We ran r²SCAN+rVV10 on the NbOI2-type NbOBr2 monolayer (at +2% biaxial strain, relaxed from a polar start) (remark: not checked against measurements) and found that its 2D stress along the metal-oxygen chain axis (positive if tensile) is 2.00 N/m and its 2D stress along the halogen-bridged axis (positive if tensile) is 1.49 N/m.
We ran r2SCAN meta-GGA on an NbOI2-type monolayer of NbOCl2 (at +2% biaxial strain, relaxed from a polar start) (remark: not checked against measurements) and found that its 2D stress along the metal-oxygen chain axis (positive if tensile) is 1.94 N/m and its 2D stress along the halogen-bridged axis (positive if tensile) is 1.53 N/m.